Lu₂Pd₂Sn (space group P4/mbm, tetragonal) | DFT-r2SCAN | mean atomic volume: 21 Å3/atom
Sr₁₉Ga₉N₉ (100) (space group C2/m, monoclinic) | r2SCAN+rVV10 | specific surface energy: 0.7 J/m2
BaBi₄O₉ (space group Cmc2₁, orthorhombic) | DFT-r2SCAN | mean atomic volume: 16 Å3/atom
Sc₂GeTe₄ (100) (space group C2/m, monoclinic) | r2SCAN+rVV10 | ionisation energy: 5.0 eV